First-principles data

According to r²SCAN, Ti3NiPd2Ge3 (Amm2) (ε_[100] = +4.5%, uniaxial) has a longest Pd–neighbour distance in the first coordination sphere of 3.088 Å and a strain averaged over the two transverse directions of -1.408 %.
According to GGA-PBEsol, VPd (Pmma) has a longest Pd–neighbour distance in the first coordination sphere of 2.750 Å.